Computed values

crystal	space group	theory	result
AgHgSe	C2/m	the study of doping limits (r²SCAN+rVV10, against HSE06's band edges)	VBM-referenced Fermi energy at the hole-doping limit 0.18 eV
MgZn4O5	P3m1	the study of doping limits (r²SCAN+rVV10, against HSE06's band edges)	VBM-referenced Fermi energy at the hole-doping limit -0.03 eV
CsNaS3	Cmc2_1, orthorhombic	the study of doping limits (r²SCAN+rVV10, against HSE06's band edges)	VBM-referenced Fermi energy at the hole-doping limit -0.23 eV
Ag2CdGeSe4	I-4, tetragonal	the study of doping limits (r²SCAN, against HSE06's band edges)	VBM-referenced Fermi energy at the hole-doping limit 0.34 eV; upper limit of the Fermi level under n-type doping, measured down from the CBM 0.01 eV; larger of the n-type and p-type doping limits 0.34 eV
NaTlTe	Pnma, orthorhombic	the study of doping limits (r²SCAN+rVV10, against HSE06's band edges)	VBM-referenced Fermi energy at the hole-doping limit -0.11 eV; upper limit of the Fermi level under n-type doping, measured down from the CBM 0.046 eV
CaTe	F-43m	the study of doping limits (r²SCAN, against HSE06's band edges)	VBM-referenced Fermi energy at the hole-doping limit 0.92 eV
rock salt gallium nitride	Fm-3m, cubic	the study of doping limits (r²SCAN, against HSE06's band edges)	VBM-referenced Fermi energy at the hole-doping limit 0.93 eV; upper limit of the Fermi level under n-type doping, measured down from the CBM -0.18 eV
Cu2GeSe2S	Cc, monoclinic	the study of doping limits (r²SCAN, against HSE06's band edges)	VBM-referenced Fermi energy at the hole-doping limit -0.42 eV; upper limit of the Fermi level under n-type doping, measured down from the CBM 0.04 eV; min(n-type doping limit below CBM, p-type doping limit above VBM) -0.42 eV
strontium metaniobate	Pnma, orthorhombic	the study of doping limits (r²SCAN, against HSE06's band edges)	VBM-referenced Fermi energy at the hole-doping limit 1.78 eV; upper limit of the Fermi level under n-type doping, measured down from the CBM -0.29 eV
LaBi3S6	P2_1/m, monoclinic	the study of doping limits (r²SCAN, against HSE06's band edges)	VBM-referenced Fermi energy at the hole-doping limit 0.59 eV; upper limit of the Fermi level under n-type doping, measured down from the CBM 0.44 eV; larger of the n-type and p-type doping limits 0.59 eV
rock salt lead telluride	-	the study of doping limits (r²SCAN+rVV10, against HSE06's band edges)	VBM-referenced Fermi energy at the hole-doping limit -0.32 eV; upper limit of the Fermi level under n-type doping, measured down from the CBM 0.06 eV
chalcopyrite silver aluminum telluride	-	the study of doping limits (r²SCAN+rVV10, against HSE06's band edges)	VBM-referenced Fermi energy at the hole-doping limit -0.20 eV; upper limit of the Fermi level under n-type doping, measured down from the CBM 1.095 eV
YBiTe3	R3m, rhombohedral	the study of doping limits (r²SCAN+rVV10, against HSE06's band edges)	VBM-referenced Fermi energy at the hole-doping limit -0.01 eV; upper limit of the Fermi level under n-type doping, measured down from the CBM 0.42 eV
Cu2Hg3S4	P2_1/c, monoclinic	the study of doping limits (r²SCAN+rVV10, against HSE06's band edges)	VBM-referenced Fermi energy at the hole-doping limit 0.23 eV; upper limit of the Fermi level under n-type doping, measured down from the CBM 0.41 eV; min(n-type doping limit below CBM, p-type doping limit above VBM) 0.23 eV
Al2CS	R-3m	the study of doping limits (r²SCAN+rVV10, against HSE06's band edges)	VBM-referenced Fermi energy at the hole-doping limit 0.62 eV; upper limit of the Fermi level under n-type doping, measured down from the CBM 0.26 eV; larger of the n-type and p-type doping limits 0.62 eV
rubidium tantalate	Pm-3m, cubic	the study of doping limits (r²SCAN, against HSE06's band edges)	VBM-referenced Fermi energy at the hole-doping limit 1.09 eV; upper limit of the Fermi level under n-type doping, measured down from the CBM -1.01 eV